Computed values

manganese tantalum sulfide (MnTa₂S₆) (C2/m, No. 12), at T = 300 K by r2SCAN+rVV10 => median mean free path of heat-carrying phonons 100 nm, κ-weighted median phonon speed 2.8 km s⁻¹, median phonon scattering time for heat-carrying modes 33 ps
TiGaSbO₆ (P4₂nm, No. 102), at T = 600 K by DFT (r2SCAN) => median mean free path of heat-carrying phonons 20 nm, κ-weighted median phonon speed 4.0 km s⁻¹, median phonon scattering time for heat-carrying modes 4.5 ps
columbite-type nickel(II) metavanadate, at T = 600 K by r2SCAN+U => median mean free path of heat-carrying phonons 11 nm, κ-weighted median phonon speed 3.7 km s⁻¹, median phonon scattering time for heat-carrying modes 2.4 ps
NaY3SiS7 (P63), at 300 K by DFT (r2SCAN) => median mean free path of heat-carrying phonons 30 nm, κ-weighted median phonon speed 3.0 km s⁻¹, median phonon scattering time for heat-carrying modes 8.1 ps
yttrium tungsten nitride (YWN₃) (Pm, No. 6), at T = 600 K by DFT (r2SCAN) => median mean free path of heat-carrying phonons 28 nm, κ-weighted median phonon speed 3.2 km s⁻¹, median phonon scattering time for heat-carrying modes 7.9 ps
Cu₃Ba₂O₄F₂ (I4/mmm, No. 139), at T = 300 K by DFT (r2SCAN) => median mean free path of heat-carrying phonons 2.5 nm, κ-weighted median phonon speed 2.5 km s⁻¹, median phonon scattering time for heat-carrying modes 1.2 ps
ordered Ga₀.₅Al₁.₅O₃ (R3̄, No. 148), at T = 600 K by DFT (r2SCAN) => median mean free path of heat-carrying phonons 33 nm, κ-weighted median phonon speed 5.3 km s⁻¹, median phonon scattering time for heat-carrying modes 4.9 ps
aluminium antimonate (I4₁md, No. 109), at T = 600 K by DFT (r2SCAN) => median mean free path of heat-carrying phonons 31 nm, κ-weighted median phonon speed 4.0 km s⁻¹, median phonon scattering time for heat-carrying modes 6.5 ps